Relaxed structures from a DFT study of an In vacancy near the interface of pseudomorphic In0.5Ga0.5As on InP(001)

They can include metastable forms and reference structures, such as a clean host or a free molecule. Learned potentials proposed many of the starting structures, and made any amorphous part.

A periodic cell (As112Ga48In143P80, charge -2, net moment 1 μB), relaxed in HSE06:
383
Lattice="11.8138 11.8138 0 -11.8138 11.8138 0 0 0 35.5036" pbc="T T T"
As -1.54 1.569 0.739
As 1.533 4.34 0.741
As -7.448 7.477 0.738
As -1.539 7.479 0.741
As 4.37 7.48 0.739
As -4.376 10.249 0.738
As 1.534 10.25 0.74
As 7.44 10.247 0.737
As -7.444 13.384 0.74
As -1.537 13.388 0.738
As 4.368 13.386 0.74
As -4.372 16.156 0.738
As 1.531 16.156 0.738
As 7.437 16.153 0.74
As -1.539 19.292 0.736
As 1.531 22.058 0.738
In -0.003 0.001 2.167
Ga -2.956 2.954 2.22
Ga 2.951 2.955 2.221
In -5.911 5.909 2.168
In -0.003 5.909 2.17
In 5.905 5.91 2.167
Ga -8.865 8.863 2.22
Ga -2.958 8.864 2.22
Ga 2.952 8.862 2.22
Ga 8.858 8.862 2.217
In -5.91 11.816 2.171
In -0.003 11.818 2.168
In 5.905 11.815 2.166
Ga -2.956 14.771 2.22
Ga 2.95 14.77 2.219
In -0.004 17.725 2.167
As -1.599 4.455 3.669
As 4.309 4.456 3.669
As -4.313 7.361 3.668
As 1.595 7.362 3.669
As -7.506 10.362 3.67
As -1.599 10.364 3.668
As 4.308 10.363 3.669
As 10.215 10.362 3.668
As -10.219 13.267 3.669
As -4.311 13.269 3.67
As 1.595 13.269 3.669
As 7.501 13.267 3.669
As -1.598 16.27 3.669
As 4.307 16.269 3.669
As -4.311 19.175 3.668
As 1.594 19.174 3.669
In -0.002 2.954 5.113
In -5.909 8.861 5.114
In -0.002 8.862 5.113
In 5.905 8.862 5.113
In -5.908 14.769 5.114
In -0.002 14.769 5.114
In 5.905 14.768 5.113
In -0.002 20.676 5.113
Ga -2.956 5.908 5.156
Ga 2.952 5.908 5.156
Ga -8.862 11.815 5.157
Ga -2.955 11.816 5.157
Ga 2.952 11.815 5.156
Ga 8.859 11.814 5.156
Ga -2.955 17.722 5.156
Ga 2.951 17.722 5.156
As -4.324 4.422 6.608
As 1.583 4.422 6.608
As -1.585 7.393 6.608
As 4.322 7.393 6.608
As -10.231 10.329 6.609
As -4.324 10.329 6.609
As 1.583 10.33 6.608
As 7.49 10.329 6.609
As -7.492 13.299 6.609
As -1.585 13.3 6.609
As 4.322 13.299 6.609
As 10.229 13.299 6.608
As -4.323 16.237 6.609
As 1.583 16.236 6.609
As -1.585 19.206 6.609
As 4.322 19.206 6.609
In -0.001 0 8.078
Ga -2.954 2.953 8.078
Ga 2.953 2.954 8.079
In -5.908 5.907 8.078
In -0.001 5.907 8.077
In 5.906 5.908 8.078
Ga -8.861 8.86 8.08
Ga -2.954 8.861 8.079
Ga 2.953 8.861 8.078
Ga 8.86 8.86 8.079
In -5.907 11.814 8.079
In 0 11.814 8.078
In 5.906 11.814 8.078
Ga -2.954 14.768 8.079
Ga 2.953 14.767 8.079
In -0.001 17.721 8.079
As -1.591 4.429 9.548
As 4.316 4.43 9.549
As -4.315 7.383 9.549
As 1.592 7.383 9.549
As -7.498 10.336 9.55
As -1.591 10.337 9.549
As 4.316 10.336 9.549
As 10.223 10.336 9.549
As -10.222 13.29 9.549
As -4.315 13.29 9.55
As 1.592 13.29 9.549
As 7.499 13.29 9.549
As -1.591 16.244 9.55
As 4.316 16.243 9.549
As -4.315 19.197 9.55
As 1.592 19.197 9.55
In 0 2.952 11.021
Ga -2.953 5.905 11.019
Ga 2.954 5.907 11.02
In -5.907 8.859 11.022
In 0.001 8.86 11.021
In 5.907 8.86 11.022
Ga -8.86 11.813 11.021
Ga -2.952 11.813 11.02
Ga 2.954 11.813 11.02
Ga 8.861 11.813 11.02
In -5.906 14.767 11.022
In 0.001 14.767 11.022
In 5.908 14.766 11.021
Ga -2.953 17.72 11.021
Ga 2.954 17.719 11.021
In 0 20.673 11.023
As -4.321 4.437 12.489
As 1.585 4.437 12.489
As -1.582 7.373 12.488
As 4.324 7.374 12.49
As -10.228 10.344 12.49
As -4.321 10.344 12.489
As 1.585 10.344 12.489
As 7.493 10.343 12.49
As -7.49 13.281 12.49
As -1.582 13.281 12.49
As 4.325 13.279 12.49
As 10.231 13.28 12.49
As -4.322 16.251 12.49
As 1.586 16.25 12.491
As -1.583 19.187 12.491
As 4.324 19.187 12.49
Ga -2.952 2.951 13.942
Ga -8.86 8.857 13.944
Ga -2.951 8.858 13.941
Ga 2.955 8.859 13.942
Ga -8.859 14.766 13.943
Ga -2.951 14.767 13.944
Ga 2.956 14.764 13.943
Ga -2.952 20.673 13.945
In -5.905 5.904 13.986
In 0.002 5.905 13.986
In -11.813 11.811 13.987
In -5.905 11.812 13.985
In 0.003 11.813 13.986
In 5.909 11.811 13.987
In -5.904 17.72 13.988
In 0.002 17.719 13.987
As -1.594 4.403 15.429
As 4.312 4.404 15.429
As -4.308 7.406 15.429
As 1.6 7.405 15.429
As -7.501 10.31 15.428
As -1.594 10.31 15.428
As 4.314 10.309 15.43
As 10.22 10.309 15.431
As -10.215 13.313 15.429
As -4.308 13.312 15.428
As 1.6 13.312 15.431
As 7.508 13.311 15.43
As -1.595 16.218 15.43
As 4.314 16.216 15.43
As -4.306 19.219 15.431
As 1.599 19.219 15.431
In 0.002 2.949 16.932
Ga -2.951 5.904 16.877
Ga 2.957 5.906 16.88
In -5.906 8.857 16.93
In 0.003 8.858 16.929
In 5.91 8.857 16.934
Ga -8.859 11.81 16.878
Ga -2.95 11.812 16.878
Ga 2.959 11.81 16.879
Ga 8.864 11.811 16.881
In -5.904 14.765 16.93
In 0.003 14.765 16.932
In 5.91 14.762 16.931
Ga -2.947 17.721 16.885
Ga 2.956 17.716 16.879
In 0 20.667 16.937
As -4.368 4.519 18.359
As 1.539 4.519 18.358
As -1.533 7.289 18.358
As 4.38 7.284 18.362
As -10.273 10.425 18.357
As -4.373 10.43 18.358
As 1.54 10.425 18.36
As 7.449 10.422 18.36
As -7.441 13.197 18.356
As -1.534 13.196 18.359
As 4.379 13.191 18.364
As 10.286 13.191 18.362
As -4.368 16.331 18.356
As 1.537 16.335 18.359
As -1.534 19.103 18.369
As 4.372 19.104 18.359
In -2.949 2.948 19.923
In -2.953 8.86 19.92
In 2.962 8.856 19.925
In 8.861 8.861 19.945
In -8.857 14.765 19.927
In -2.946 14.772 19.931
In 2.956 14.764 19.922
In 2.947 20.667 19.932
In 0.004 5.904 19.97
In -5.908 11.815 19.973
In 0.005 11.814 19.969
In 5.918 11.804 19.976
In -5.89 17.718 19.979
In 0.005 17.716 19.985
In 5.906 17.716 19.968
In 0.003 23.612 19.978
P 1.473 1.495 21.413
P -1.466 4.405 21.415
P -4.437 7.405 21.413
P 1.476 7.401 21.415
P -7.382 10.318 21.414
P -1.471 10.316 21.413
P 4.452 10.302 21.425
P -4.439 13.316 21.414
P 1.479 13.306 21.418
P 7.391 13.301 21.422
P -7.374 16.22 21.413
P -1.473 16.223 21.419
P 4.441 16.216 21.417
P -4.407 19.187 21.424
P 1.466 19.224 21.422
P -1.439 22.103 21.424
In 0.001 2.942 22.922
In -2.953 5.903 22.873
In 2.967 5.906 22.886
In 5.917 8.797 22.917
In -5.916 8.859 22.912
In 0.004 8.86 22.91
In -8.882 11.796 22.894
In -2.952 11.822 22.876
In 2.966 11.808 22.879
In 8.922 11.81 22.876
In -5.891 14.787 22.93
In 0.007 14.778 22.91
In 5.912 14.757 22.915
In 2.94 17.715 22.873
In -2.852 17.78 22.965
In -0.066 20.575 23.002
P 7.312 10.424 24.288
P -7.391 13.285 24.35
P -1.453 1.461 24.383
P -4.425 4.437 24.362
P 1.484 4.436 24.358
P 4.436 7.347 24.385
P -1.481 7.375 24.359
P -4.429 10.347 24.357
P 1.483 10.344 24.362
P -1.484 13.292 24.359
P 4.427 13.282 24.374
P -4.424 16.28 24.359
P 1.459 16.273 24.371
P 4.415 19.193 24.359
P 1.449 22.156 24.359
P -1.664 19.366 24.506
In -0.103 17.821 25.746
In 0.004 5.903 25.837
In -2.956 8.863 25.829
In 2.975 8.864 25.828
In -5.915 11.821 25.835
In 0 11.824 25.828
In 8.856 14.747 25.828
In -8.857 14.764 25.84
In -2.957 14.802 25.828
In 2.936 14.785 25.826
In 5.895 17.722 25.828
In 2.916 20.677 25.828
In 5.903 11.819 25.893
In -5.816 17.786 25.931
In -0.067 23.538 25.929
P 7.53 7.57 27.112
P 10.148 10.192 27.11
P 1.468 1.471 27.289
P -1.477 4.423 27.3
P 4.437 4.436 27.29
P -4.435 7.385 27.301
P 1.483 7.385 27.3
P -7.394 10.339 27.296
P -1.476 10.34 27.301
P 4.438 10.316 27.333
P -4.434 13.301 27.296
P 1.47 13.299 27.307
P 7.402 13.287 27.333
P -1.488 16.285 27.29
P 4.422 16.251 27.307
P 1.431 19.21 27.289
In 5.997 8.765 28.7
In 8.953 11.725 28.7
In -0.025 14.803 28.743
In 2.915 17.746 28.743
In -3.041 17.829 28.662
In -0.112 20.761 28.659
In 0.003 2.937 28.772
In -2.954 5.903 28.766
In 2.97 5.903 28.773
In -5.92 8.866 28.764
In 0.004 8.86 28.766
In -8.879 11.817 28.772
In -2.96 11.826 28.765
In 2.956 11.811 28.766
In -5.911 14.784 28.772
In 5.908 14.766 28.766
P -4.43 4.429 30.248
P 1.479 4.425 30.242
P -1.484 7.392 30.243
P 4.431 7.402 30.235
P -4.429 10.333 30.241
P 1.477 10.335 30.247
P 7.388 10.33 30.212
P -7.391 13.299 30.242
P -1.484 13.311 30.236
P 4.421 13.301 30.246
P 10.32 13.292 30.236
P 1.472 16.247 30.237
P -4.415 16.266 30.215
P -1.497 19.219 30.2
P 4.411 19.207 30.235
P 1.449 22.133 30.213
In -0.002 0.001 31.674
In 2.951 2.955 31.728
In 0 5.906 31.692
In 5.905 5.907 31.674
In -2.958 8.864 31.726
In 2.962 8.859 31.72
In 8.855 8.865 31.69
In -5.913 11.819 31.691
In -0.007 11.824 31.685
In 5.922 11.798 31.665
In -2.965 14.792 31.705
In 2.944 14.776 31.717
In 8.861 14.759 31.72
In -0.029 17.749 31.653
In 5.895 17.728 31.685
In 2.926 20.686 31.704
P -1.477 4.453 33.19
P 4.436 4.455 33.189
P -4.442 7.366 33.189
P 1.468 7.368 33.19
P -7.389 10.357 33.181
P -1.474 10.364 33.189
P 4.437 10.365 33.184
P 10.337 10.36 33.179
P -10.348 13.269 33.189
P -4.435 13.279 33.182
P 1.466 13.276 33.188
P 7.37 13.269 33.184
P -1.473 16.277 33.178
P 4.429 16.269 33.188
P -4.438 19.181 33.179
P 1.459 19.178 33.178
In -0.003 2.954 34.633
In -5.916 8.865 34.631
In -0.002 8.864 34.634
In 5.907 8.861 34.624
In -5.909 14.771 34.632
In -0.008 14.779 34.626
In 5.903 14.767 34.629
In -0.008 20.68 34.623
In -2.958 5.909 34.68
In 2.952 5.909 34.679
In -8.864 11.815 34.678
In -2.959 11.822 34.678
In 2.953 11.817 34.674
In 8.859 11.813 34.67
In -2.96 17.728 34.669
In 2.942 17.728 34.672

A periodic cell (As112Ga48In143P80, charge -3), relaxed in HSE06:
383
Lattice="11.8138 11.8138 0 -11.8138 11.8138 0 0 0 35.5036" pbc="T T T"
As -1.539 1.567 0.735
As 1.535 4.338 0.737
As -7.445 7.474 0.736
As -1.537 7.477 0.737
As 4.373 7.479 0.735
As -4.371 10.244 0.737
As 1.537 10.247 0.736
As 7.442 10.245 0.732
As -7.443 13.383 0.737
As -1.534 13.385 0.736
As 4.371 13.383 0.735
As -4.369 16.154 0.735
As 1.535 16.152 0.735
As 7.44 16.15 0.736
As -1.536 19.29 0.732
As 1.533 22.056 0.735
In -0.001 0 2.162
Ga -2.954 2.953 2.216
Ga 2.953 2.954 2.218
In -5.908 5.907 2.163
In 0 5.907 2.165
In 5.907 5.908 2.162
Ga -8.862 8.861 2.216
Ga -2.954 8.861 2.219
Ga 2.954 8.861 2.216
Ga 8.86 8.861 2.213
In -5.908 11.814 2.165
In 0 11.815 2.163
In 5.908 11.813 2.161
Ga -2.954 14.769 2.216
Ga 2.953 14.768 2.216
In -0.002 17.722 2.161
As -1.598 4.455 3.667
As 4.31 4.456 3.667
As -4.311 7.359 3.667
As 1.597 7.36 3.667
As -7.505 10.361 3.667
As -1.596 10.363 3.667
As 4.311 10.362 3.666
As 10.216 10.361 3.666
As -10.218 13.266 3.667
As -4.31 13.267 3.667
As 1.596 13.267 3.667
As 7.503 13.266 3.666
As -1.597 16.269 3.666
As 4.309 16.268 3.667
As -4.31 19.174 3.666
As 1.595 19.173 3.666
In -0.001 2.954 5.111
In -5.908 8.86 5.112
In 0 8.861 5.112
In 5.907 8.861 5.111
In -5.907 14.768 5.111
In -0.001 14.768 5.111
In 5.907 14.767 5.111
In -0.001 20.675 5.111
Ga -2.954 5.907 5.155
Ga 2.953 5.907 5.154
Ga -8.861 11.814 5.154
Ga -2.954 11.814 5.155
Ga 2.954 11.814 5.154
Ga 8.86 11.814 5.154
Ga -2.954 17.722 5.153
Ga 2.952 17.721 5.154
As -4.323 4.422 6.608
As 1.584 4.422 6.607
As -1.584 7.392 6.608
As 4.323 7.392 6.607
As -10.231 10.329 6.607
As -4.323 10.329 6.608
As 1.584 10.33 6.608
As 7.491 10.329 6.607
As -7.492 13.299 6.607
As -1.584 13.299 6.608
As 4.323 13.299 6.608
As 10.229 13.299 6.607
As -4.323 16.236 6.607
As 1.583 16.236 6.608
As -1.585 19.206 6.608
As 4.322 19.206 6.608
In -0.001 0 8.079
Ga -2.954 2.953 8.079
Ga 2.953 2.954 8.079
In -5.908 5.907 8.079
In 0 5.907 8.079
In 5.907 5.907 8.079
Ga -8.862 8.861 8.079
Ga -2.954 8.861 8.079
Ga 2.954 8.861 8.079
Ga 8.86 8.861 8.079
In -5.908 11.814 8.079
In 0 11.814 8.079
In 5.907 11.814 8.079
Ga -2.954 14.768 8.079
Ga 2.953 14.768 8.079
In -0.001 17.721 8.079
As -1.591 4.43 9.549
As 4.315 4.43 9.549
As -4.316 7.385 9.55
As 1.591 7.384 9.549
As -7.499 10.337 9.549
As -1.592 10.337 9.55
As 4.316 10.337 9.55
As 10.222 10.337 9.55
As -10.223 13.291 9.549
As -4.317 13.292 9.549
As 4.315 16.244 9.55
As 1.59 19.198 9.55
As 1.591 13.292 9.55
As 7.498 13.291 9.55
As -1.592 16.244 9.55
As -4.316 19.198 9.55
In 0 2.953 11.025
Ga -2.953 5.907 11.022
Ga 2.954 5.907 11.023
In -5.908 8.861 11.025
In 0 8.861 11.025
In 5.907 8.861 11.026
Ga -8.862 11.814 11.023
Ga -2.954 11.815 11.022
Ga 2.954 11.814 11.023
Ga 8.86 11.814 11.024
In -5.907 14.768 11.025
In -0.001 14.768 11.025
In 5.907 14.767 11.025
Ga -2.954 17.721 11.024
Ga 2.952 17.721 11.023
In -0.001 20.674 11.026
As -4.322 4.439 12.491
As 1.584 4.439 12.491
As -1.583 7.374 12.491
As 4.324 7.374 12.492
As -10.231 10.347 12.492
As -4.324 10.347 12.491
As 1.584 10.346 12.492
As 7.491 10.346 12.493
As -7.492 13.282 12.491
As -1.585 13.282 12.491
As 4.323 13.281 12.492
As 10.23 13.281 12.492
As -4.324 16.254 12.492
As 1.583 16.254 12.492
As -1.585 19.189 12.493
As 4.322 19.189 12.491
Ga -2.954 2.953 13.948
Ga 2.953 2.954 13.948
Ga -8.862 8.861 13.948
Ga -2.954 8.861 13.945
Ga 2.955 8.861 13.948
Ga -2.954 14.769 13.948
Ga 2.953 14.768 13.945
In -5.907 5.907 13.991
In 0.001 5.906 13.993
In 5.908 5.909 13.995
Ga 8.86 8.861 13.951
In -5.908 11.815 13.993
In 0 11.815 13.991
In 5.907 11.814 13.994
In 11.812 11.812 13.995
In -0.001 17.722 13.994
As -1.595 4.404 15.433
As 4.31 4.405 15.433
As -4.31 7.41 15.431
As 1.599 7.408 15.433
As -7.506 10.314 15.433
As -1.597 10.312 15.431
As 4.312 10.31 15.434
As 10.216 10.312 15.436
As -10.218 13.316 15.433
As -4.312 13.318 15.433
As 1.596 13.316 15.431
As 7.505 13.315 15.434
As -1.599 16.221 15.433
As 4.31 16.219 15.431
As -4.31 19.223 15.436
As 1.594 19.225 15.434
In -0.003 2.949 16.943
Ga -2.955 5.906 16.882
Ga 2.958 5.91 16.889
In -5.91 8.86 16.936
In 0.002 8.862 16.936
In 5.911 8.864 16.948
Ga -8.866 11.812 16.889
Ga -2.953 11.816 16.882
Ga 2.954 11.815 16.882
Ga 8.856 11.81 16.894
In -5.905 14.773 16.943
In 0 14.769 16.937
In 5.906 14.766 16.937
Ga -2.95 17.725 16.894
Ga 2.952 17.72 16.882
In -0.004 20.672 16.948
As -4.368 4.52 18.361
As 1.537 4.521 18.362
As -1.533 7.289 18.361
As 4.378 7.287 18.368
As -10.285 10.435 18.368
As -4.375 10.432 18.361
As 1.54 10.427 18.362
As 7.447 10.426 18.373
As -7.445 13.201 18.362
As -1.54 13.201 18.361
As 4.374 13.194 18.361
As 10.281 13.192 18.368
As -4.375 16.343 18.368
As 1.532 16.341 18.361
As -1.541 19.109 18.373
As 4.366 19.109 18.362
In 2.953 2.954 19.94
In -2.954 8.861 19.925
In 2.969 8.866 19.938
In -2.947 14.782 19.938
In 2.953 14.768 19.923
In 8.853 14.754 19.938
In 2.937 20.669 19.939
In 0.003 5.904 19.98
In 5.928 5.93 20.006
In 8.86 8.861 19.97
In -5.911 11.817 19.98
In 0.004 11.818 19.97
In 5.907 11.813 19.99
In 11.791 11.792 20.006
In -0.001 17.722 19.99
In 5.903 17.717 19.97
P 1.467 1.495 21.416
P -1.468 4.402 21.417
P -4.438 7.404 21.414
P 1.478 7.402 21.417
P -7.386 10.319 21.417
P -1.47 10.317 21.414
P 4.453 10.302 21.429
P -4.44 13.319 21.417
P 1.471 13.312 21.415
P 7.388 13.299 21.426
P -7.374 16.226 21.416
P -1.482 16.236 21.426
P 4.435 16.223 21.414
P 1.453 19.233 21.429
P 7.382 7.41 21.451
P -1.476 22.125 21.451
In -0.016 2.927 22.935
In -2.957 5.896 22.877
In 2.982 5.925 22.9
In -5.918 8.858 22.913
In 0.011 8.864 22.913
In -8.89 11.797 22.9
In -2.951 11.825 22.877
In 2.974 11.817 22.871
In 5.902 14.749 22.908
In -5.892 14.794 22.935
In 0.004 14.787 22.908
In 2.932 17.718 22.871
In 6.001 8.947 23.004
In 8.772 11.725 22.968
In -2.866 17.81 22.968
In -0.095 20.588 23.004
P -4.426 4.427 24.359
P 1.485 4.435 24.351
P -1.479 7.374 24.357
P 4.463 7.381 24.36
P -4.429 10.347 24.357
P 1.493 10.344 24.359
P 10.329 13.249 24.36
P -7.393 13.286 24.351
P -1.482 13.295 24.359
P 4.436 13.272 24.372
P -4.423 16.286 24.36
P 1.47 16.263 24.372
P 4.413 19.191 24.359
P 1.443 22.154 24.36
P 7.562 10.177 24.531
P -1.656 19.358 24.531
In 5.997 11.726 25.738
In -0.091 17.809 25.738
In 2.953 2.954 25.84
In 0.009 5.899 25.833
In -2.954 8.861 25.826
In 2.997 8.861 25.826
In -5.917 11.822 25.833
In 0.009 11.823 25.821
In 8.86 14.725 25.826
In -2.954 14.81 25.826
In 2.953 14.768 25.813
In 5.897 17.712 25.821
In 2.909 20.674 25.826
In 5.997 5.997 25.917
In 11.722 11.724 25.917
P 7.554 7.555 27.122
P 10.166 10.166 27.122
P 1.463 1.465 27.281
P -1.476 4.42 27.294
P 4.443 4.443 27.281
P -4.435 7.381 27.296
P 1.487 7.385 27.293
P -7.395 10.337 27.293
P -1.473 10.34 27.296
P 4.468 10.334 27.293
P -4.432 13.301 27.294
P 1.478 13.294 27.303
P 7.386 13.255 27.293
P 4.428 16.241 27.303
P -1.48 16.28 27.294
P 1.438 19.201 27.293
In 5.999 8.774 28.668
In 8.946 11.722 28.669
In 2.981 11.798 28.736
In 5.923 14.74 28.736
In -0.017 14.795 28.736
In 2.924 17.738 28.736
In -3.04 17.813 28.669
In -0.093 20.761 28.668
In 0.003 2.933 28.764
In -2.951 5.896 28.758
In 2.974 5.904 28.764
In -5.919 8.863 28.758
In 0.011 8.858 28.758
In -8.882 11.817 28.764
In -2.957 11.825 28.758
In -5.911 14.788 28.764
P 1.482 4.423 30.236
P -1.481 7.39 30.237
P 4.44 7.404 30.224
P -4.427 10.331 30.237
P 1.489 10.334 30.234
P 7.393 10.325 30.202
P -7.39 13.298 30.236
P -1.479 13.305 30.235
P 4.428 13.294 30.235
P 10.319 13.283 30.224
P 1.478 16.241 30.235
P 7.385 16.23 30.235
P -4.413 16.253 30.224
P -1.487 19.21 30.202
P 4.417 19.201 30.235
P 1.466 22.131 30.224
In -0.001 0 31.664
In 2.953 2.954 31.72
In 0.004 5.903 31.683
In 5.907 5.908 31.664
In -2.954 8.861 31.718
In 2.968 8.854 31.706
In 8.86 8.861 31.676
In -5.911 11.818 31.683
In 0.003 11.817 31.674
In 5.928 11.792 31.65
In -2.961 14.782 31.706
In 2.953 14.768 31.704
In 8.867 14.753 31.706
In -0.022 17.743 31.65
In 5.903 17.718 31.674
In 2.938 20.681 31.706
P -1.474 4.45 33.183
P 4.438 4.454 33.184
P -4.439 7.361 33.183
P 1.472 7.366 33.183
P -7.38 10.356 33.183
P -1.469 10.361 33.183
P 4.441 10.362 33.178
P 10.34 10.356 33.173
P -10.346 13.267 33.184
P -4.434 13.272 33.183
P 1.472 13.271 33.183
P 7.374 13.265 33.178
P -1.468 16.27 33.178
P 4.434 16.264 33.183
P -4.434 19.179 33.173
P 1.465 19.173 33.178
In 0 2.952 34.626
In -5.909 8.861 34.627
In 0.002 8.86 34.627
In 5.91 8.858 34.616
In -5.907 14.769 34.626
In -0.003 14.772 34.62
In 5.908 14.763 34.62
In -0.005 20.677 34.616
In -2.953 5.905 34.673
In 2.955 5.907 34.672
In -8.863 11.814 34.672
In -2.955 11.816 34.673
In 2.958 11.812 34.666
In 8.863 11.81 34.661
In -2.957 17.725 34.661
In 2.948 17.723 34.666
